Task: estimate the PBEsol result for HfCuNi3Zn (R3m).
Answer: mean density of states in a window of roughly ±0.2 eV centred on EF 0.618 states/eV per atom, G_VRH 78.22 GPa, E_Hill 205.7 GPa, second-order elastic constant C11 299.5 GPa, second-order elastic constant C12 126.3 GPa and second-order elastic constant C13 124.1 GPa

Q: What does PBEsol give for the Ti-Pd-Cu compound Ti2PdCu (P4/mmm, tetragonal) (on the lattice of Sc2PdCu)?
A: The mean density of states in a window of roughly ±0.2 eV centred on EF is 1.404 states/eV per atom, the average electron speed at the Fermi level is 2.218 10⁵ m/s, the degree of spin polarisation around EF is 10.15 % and the maximum site-projected spin moment is 0.417 Bohr magnetons.

Task: estimate the HSE06 result for the Ni-Ga-Zn compound Ni3Ga2Zn (P-3m1, trigonal).
Answer: mean density of states in a window of roughly ±0.2 eV centred on EF 0.339 states/eV per atom

Q: What does PBEsol give for HfZr2Pt3Zn3 (Amm2)?
A: The mean density of states in a window of roughly ±0.2 eV centred on EF is 0.597 states/eV per atom.